DFT-PBEsol predicts that L10 GaTi has a heat of formation of -0.53 eV per atom.
DFT-PBEsol predicts that Zn3HgSeTe3 [No. 156] has a heat of formation of -0.35 eV per atom.
DFT-PBEsol predicts that HfSc2O2 [No. 71] has a heat of formation of -2.29 eV per atom.
DFT-r2SCAN predicts that In6AsP3Sb2 [No. 1] has a heat of formation of -0.31 eV per atom.
r2SCAN+SOC predicts that W2ZrC [No. 194] has a heat of formation of 0.06 eV per atom.
PET-OMat-S (machine-learned potential) predicts that Al3CuCo2 [No. 65] has a heat of formation of -0.46 eV per atom.
DFT-HSE06 predicts that Ba4N2HCl [R-3m] has a heat of formation of -0.96 eV per atom.
r2SCAN+rVV10 predicts that AgPdN2 [No. 194] has a heat of formation of 0.96 eV per atom.
DFT-HSE06 predicts that Hg2Cd6Se5Te3 [No. 156] has a heat of formation of -0.59 eV per atom.
SevenNet-0 (machine-learned potential) gives SnTe3 [No. 123] a heat of formation of -0.14 eV per atom.
PET-OMat-S (machine-learned potential) predicts that SnSi4C [No. 44] has a heat of formation of 0.34 eV per atom.
PET-OMAD-S (machine-learned potential) gives Bi2Se2Te [No. 71] a heat of formation of -0.24 eV per atom. As measured, Bi2Se2Te (R-3m) has a formation enthalpy of -128 kJ/mol.
DFT-r2SCAN predicts that AuCsS2 [No. 127] has a heat of formation of -0.72 eV per atom.
DFT-PBEsol gives Au4Ti [No. 87] a heat of formation of -0.33 eV per atom.
PBEsol+D3 predicts that AgInSe2 (silver indium selenide) [No. 160] (remark: doubtful: it includes the strain energy of another functional's geometry) has a heat of formation of -0.29 eV per atom. Experiment gives AgInSe2 (I-42d) a formation enthalpy of -241.8 kJ/mol.
DFT-HSE06 predicts that MnCo2Pb [Fm-3m] (remark: doubtful) has a heat of formation of 0.03 eV per atom.